Computed values

Within r²SCAN+rVV10, bare 2×1-reconstructed diamond(100), dimers symmetric, following fluorine adsorption to 11.9 × 10¹⁴ cm⁻² (simulation cell with a 1.01 nm² cross-section parallel to the surface) (remark: from a provisional projection; r2SCAN+rVV10's magnetism here may be an artefact) is found to have a mean F-C ICOHP (added F bonded to 1 C) of -12.86 eV and a mean F-C bond order ICOBI (added F bonded to 1 C) of 0.92.